K4LiSn2N3 in P41212; r²SCAN; E_f -0.3 eV atom⁻¹
hexagonal SrTe in P6₃/mmc; r²SCAN; E_f -2.0 eV atom⁻¹